r²SCAN gives MgZn3O4 (magnesium zinc oxide) in P3m1 ((0001) biaxial strain, ε = -1%) an electron effective mass of 0.25 m_e. r2SCAN+rVV10 predicts that Ti2SiGeN4O2 in P1 ((001) biaxial strain, ε = +1%) (remark: doubtful) has an electron effective mass of 2.82 m_e. RPBE predicts that CsBa2PCl2 in P-6m2 has an electron effective mass of 0.58 m_e. PBE predicts that Y2HfGeO7 in Cm (pressurized to 5 GPa) has an electron effective mass of 0.59 m_e. PBE+D3(BJ) gives SnSSe in Cm (uniaxial strain ε = +2% along [010]) an electron effective mass of 0.32 m_e. PBE+D3(BJ) gives 3R-MoS2 in R3m ((0001) biaxial strain, ε = -0.5%) an electron effective mass of 0.59 m_e. Experimentally, MoS2 (P63/mmc) has an electron mass of 0.85 m_e (approximate, electron-doped surface layer, density of order 1e13 cm-2, ARPES). PBE predicts that BiInS2Te in Imm2 (pressurized to 1 GPa) (remark: doubtful) has an electron effective mass of 0.70 m_e. optB88-vdW predicts that cubic CsCdCl3 has an electron effective mass of 0.24 m_e. PBEsol+D3(BJ) predicts that Li2S (lithium sulfide) in P42/mnm has an electron effective mass of 0.47 m_e. PBEsol gives MgTiGeO5 in Amm2 (+1.2% biaxial strain in the (010) plane) an electron effective mass of 1.01 m_e. PBE predicts that SrPbZr2O6 (strontium lead zirconium oxide) in I-42m ((001) biaxial strain, ε = +1.5%) (remark: doubtful) has an electron effective mass of 0.50 m_e. LDA predicts that a sheet of BiI3 has an electron effective mass of 0.30 m_e. PBE gives Y2HfTiO7 in Cm (+1% biaxial strain in the (100) plane) (remark: doubtful: the k-points may have missed a band edge, or a crossing of bands) an electron effective mass of 4.61 m_e. PBE predicts that InAl4P5 (indium aluminum phosphide) in R3m (uniaxial strain ε = -3% along [0001]) (remark: doubtful: the differences between the cells may be largely numerical noise or rounding) has an electron effective mass of 0.35 m_e. PBE gives Tl2Y2S3O in Pm ((001) biaxial strain, ε = +1%) (remark: doubtful) an electron effective mass of 0.68 m_e. PBEsol predicts that SiGe5N8 in I-4 ((001) in-plane biaxial strain of +1.5%, no out-of-plane cell relaxation) has an electron effective mass of 0.23 m_e. PBEsol predicts that HfWO5 (hafnium tungsten oxide) in I4mm has an electron effective mass of 0.44 m_e. PBEsol predicts that AlTaO4 (aluminum tantalum oxide) in P-4m2 (pressurized to 4.5 GPa) (remark: doubtful) has an electron effective mass of 0.80 m_e. LDA gives Al2TeSe in R3m (remark: doubtful) an electron effective mass of 0.37 m_e. PBE gives In2AlN3 (indium aluminum nitride) in P3m1 ((0001) in-plane biaxial strain of +2%, no out-of-plane cell relaxation) (remark: doubtful: the gap is so narrow that the bands may be inverted) an electron effective mass of 0.06 m_e. r²SCAN predicts that InB3N4 in Imm2 has an electron effective mass of 1.02 m_e. revTPSS gives GeBiSbS4 in R3m ((0001) biaxial strain, ε = +1%) (remark: doubtful: the gap is so narrow that the bands may be inverted) an electron effective mass of 0.75 m_e. PBE gives Ga5P4As in R3m an electron effective mass of 0.08 m_e. PBE predicts that 10H-SiC in P3m1 (pressurized to 5 GPa) has an electron effective mass of 0.48 m_e. When SiC (phase not stated) at ambient pressure is measured, the electron mass is 0.6 m_e (mean value).